| Compound | Space group | Theory | Minimum frequency of the Γ-point optical and cell-doubling zone-boundary phonons (r2SCAN) [cm⁻¹] |
|---|---|---|---|
| Ag3SbO4 | No. 91 | r²SCAN | -23 |
| Cu2Al2TeSe3 | No. 5 | r²SCAN | 51 |
| Cu2CdGeTeSe3 | No. 8 | r²SCAN | 40 |
| CaAg2O4 | No. 88 | r²SCAN | 84 |